First-principles data

* reaction CoCp2* → Co(Cp)* + (Cp)* on Al/Co-terminated CoAl(110): harmonic transition-state theory on rev-vdW-DF2 (remark: this method missed its lab check on barriers; the program warned about an electronic state; the saddle has no imaginary mode on a rigid slab; DFT didn't follow the whole path) base-10 logarithm of the forward reaction rate constant in s⁻¹ at 200 °C 2.9, base-10 logarithm of the forward reaction rate constant in s⁻¹ at 300 °C 4.6, base-10 logarithm of the forward reaction rate constant in s⁻¹ at 400 °C 5.7
* gaseous GeEt4: PBE0-D3(BJ) dipole moment μ 0.00 D, HOMO level -7.40 eV, calculated HOMO–LUMO gap 7.16 eV, zero-point vibrational energy (ZPVE) 687.2 kJ/mol, absolute entropy at 298 K (standard state) 489 J/(mol K), harmonic wavenumber of the strongest infrared band 3035 cm-1
* gaseous 2-C4F8, name: (E)-octafluoro-2-butene: B2GP-PLYP-D3(BJ)//ωB97X-D3(BJ) (remark: the ion is twisted about the double bond) adiabatic electron affinity E<sub>ea</sub> 0.82 eV
* Cu(cod) adsorbed on Cu(111), cod: 1,5-cyclooctadiene: rev-vdW-DF2 net Bader charge of the adsorbate 0.34 e, work function shift on adsorption at 1 adsorbate per 0.9 nm² -1.64 eV, highest-frequency harmonic mode of the adsorbate 3030 cm-1
* cyclo[CH(SiI<sub>3</sub>)CHCHCHCH]* -> cyclo[CH(SiI<sub>2</sub>)CHCHCHCH]* + I* on Si-terminated Mo<sub>3</sub>Si(110): RPBE//rev-vdW-DF2 (remark: not checked against measurements) Δ<sub>r</sub>E for separately adsorbed species -0.56 eV
* non-crystalline InGaZnO<sub>4</sub> carrying 6.9 OH per nm² of surface, F atom (in F6Mo; bonded to Mo; one of 3 alike) of reacted MoF6 (turned into F6MoO (with O from the slab, on In and Zn)), coverage 0.86 per nm²: r²SCAN ΔSCF on r²SCAN+rVV10 geometries (remark: its lab check passed, but had no case like this; one small patch, and a learned potential made the glass; the surface is metastable, as it has a lower form; other products may be lower; less sure, as electrons probably drifted into a level that the hole pulls down) F 1s binding energy (referenced to the vacuum level of the adsorbate-free surface, calibrated to one measured line) 689.88 eV
* wurtzite GaN containing 16.7 at.% lanthanum relative to total cations, (0001) film at +2% biaxial strain, one quasi-random Ga40La8N48 cell: r²SCAN+rVV10 (remark: not checked against measurements) a lattice parameter 3.379 Å, lattice parameter c 5.256 Å
* hydroxylated monoclinic ZrO2(-111), with 4.5 bridging OH per nm², tetrakis(dimethylamido)hafnium adsorbed on a full inhibitor layer of acetic acid (bound by AcOH + OH* → C2H3O2* + H2O; 4.5 per nm²), less one molecule per cell,, 1.33 nm² cell, gas at 10 Pa: transition-state theory on ωB97M-V//r²SCAN+rVV10 (remark: not checked against measurements; with estimated vibrations) log10 of the equilibrium fractional coverage of the molecular (non-dissociated) precursor state at 250 °C, ignoring its reactions -10.6
* non-crystalline In–Ga–Zn oxide with [In]:[Ga]:[Zn] = 4:1:1, O atom (bonded to 1 In, 1 Ga and 1 Zn; 3.00 Å from the defect) at interstitial H (charge -1; as H on metal; nearest metals Zn at 1.7 Å, Ga at 1.7 Å, Zn at 2.3 Å, Zn at 2.7 Å and Ga at 3.1 Å): HSE06 on r²SCAN geometries (remark: such values missed their lab check; a learned potential made the glass; usually not the lowest form at this charge) nuclear quadrupole coupling constant C_Q of ¹⁷O 4.98 MHz
* the gas-phase reaction WF6 + cyclo[NHSiH2NHSiH2] → W(NHSiH2NHSiH2F)F5, second reactant: a molecular model of a silazane ring of two Si; surface modeled: silicon nitride: transition-state theory with Eckart tunneling on ωB97M-V//ωB97X-D3(BJ) (remark: not checked against measurements; a structure keeps a stray imaginary mode; overstated, as the saddle lies below the reactants) log10(k<sub>∞</sub>/cm³ molecule⁻¹ s⁻¹) at 100 °C -15.3, log10(k<sub>∞</sub>/cm³ molecule⁻¹ s⁻¹) at 200 °C -15.3, log10(k<sub>∞</sub>/cm³ molecule⁻¹ s⁻¹) at 300 °C -15.3, log10(k<sub>∞</sub>/cm³ molecule⁻¹ s⁻¹) at 400 °C -15.2
* amorphous In-Ga oxide (In:Ga = 3:1), O atom (bonded to 3 In and 1 Ga; 2.67 Å from the defect) at an O vacancy holding one H (charge -1; as H on metal; the missing O was bonded to 3 In and 1 Ga; nearest metals Ga at 1.3 Å, In at 1.7 Å, In at 2.6 Å, In at 2.6 Å and In at 3.7 Å): HSE06 on r²SCAN geometries (remark: such values missed their lab check; a learned potential made the glass; metals trap two of the electrons, and in HSE06 such forms are almost never as stable as charge +1) nuclear quadrupole coupling constant C_Q of ¹⁷O 3.45 MHz
* [NbOF<sub>2</sub>(OH)(H<sub>2</sub>O)<sub>2</sub>] species in an aqueous medium, distorted octahedral, singlet: B3LYP-D4/C-PCM with no outer waters bond distance R(Nb–F) 1.941 Å, Nb–oxo bond length 1.728 Å, Nb–O(hydroxo) bond length 1.921 Å, length of the shortest Nb–OH₂ bond 2.271 Å, d<sub>max</sub>(Nb–OH2) 2.425 Å